r2SCAN meta-GGA gives a magnesium-on-tin substitution (Mg_Sn) in SnAu3Sb2 (space group I4/mmm, no. 139) (on 1 of 5 sublattice sites) a substitution energy of -0.58 eV.

r2SCAN meta-GGA predicts that Te substituting for Sb in CsSnSb (space group P63mc) (1 in 8) has a substitution energy of -0.02 eV.

rVV10 gives a bismuth-on-carbon substitution (Bi_C) in AgNCO (space group P2_1/m, no. 11) (on 1 of 8 sublattice sites) (remark: doubtful: the cell isn't fully relaxed) a substitution energy of 3.47 eV.

HSE06 hybrid DFT predicts that a magnesium-on-lithium substitution (Mg_Li) (site 2 of 2) in Föppl-structure LiO (on 1 of 16 sublattice sites) has a substitution energy of 1.14 eV.

SCAN+rVV10 gives Ga substituting for Ni in 2H-BaNiO3 (space group P63/mmc) (1 in 6) (remark: doubtful: it includes the strain energy of another functional's geometry) a substitution energy of -0.29 eV.

PET-OMat-S (machine-learned potential) predicts that a bismuth-on-germanium substitution (Bi_Ge) in Ag2BeGeS4 (space group I-4, no. 82) (on 1 of 4 sublattice sites) has a substitution energy of 1.32 eV.

HSE06 hybrid DFT gives a chromium-on-magnesium substitution (Cr_Mg) in cubic spinel V2MgO4 (on 1 of 4 sublattice sites) (remark: not the ground state; doubtful: it includes the strain energy of another functional's geometry) a substitution energy of 2.63 eV.

PET-OMat-S (machine-learned potential) predicts that a copper-on-iron substitution (Cu_Fe) in AlFe2Si (space group P4/mmm, no. 123) (on 1 of 16 sublattice sites) has a substitution energy of 0.66 eV.

r2SCAN+SOC gives a zinc-on-tin substitution (Zn_Sn) in BiSn2Pd9 (space group P4/mmm, no. 123) (on 1 of 4 sublattice sites) (remark: doubtful: it includes the strain energy of another functional's geometry) a substitution energy of 0.38 eV.

r2SCAN+rVV10 gives an indium-on-lead substitution (In_Pb) (site 3 of 4) in Pb7MgSe8 (space group P-1, no. 2) (on 1 of 14 sublattice sites) (remark: doubtful: it includes the strain energy of another functional's geometry) a substitution energy of 0.53 eV.

PET-OMat-S (machine-learned potential) predicts that a manganese-on-titanium substitution (Mn_Ti) in Zn2Ir4TiHf (space group P4/mmm, no. 123) (on 1 of 4 sublattice sites) has a substitution energy of 1.69 eV.

PET-OMat-S+D3(BJ) (machine-learned potential) predicts that a beryllium-on-boron substitution (Be_B) in AlIn2BSb4 (space group Pmm2, no. 25) (on 1 of 4 sublattice sites) has a substitution energy of -1.34 eV.

HSE06 hybrid DFT predicts that Ge substituting for P (site 2 of 2) in Ga3Al2P3Sb2 (space group Cm) (1 in 9) (remark: doubtful) has a substitution energy of 1.75 eV.

WC predicts that a tellurium-on-antimony substitution (Te_Sb) in ZnLaSbS (space group R-3m, no. 166) (on 1 of 8 sublattice sites) (remark: doubtful: it includes the strain energy of another functional's geometry) has a substitution energy of -0.38 eV.

HSE06 hybrid DFT gives a bromine-on-oxygen substitution (Br_O) in zircon VGdO4 (on 1 of 24 sublattice sites) (remark: doubtful: it includes the strain energy of another functional's geometry) a substitution energy of 4.00 eV.

vdW-DF2 predicts that a sulfur-on-selenium substitution (S_Se) in skippenite (Bi2Se2Te) (on 1 of 14 sublattice sites) (remark: doubtful: it includes the strain energy of another functional's geometry) has a substitution energy of -0.11 eV.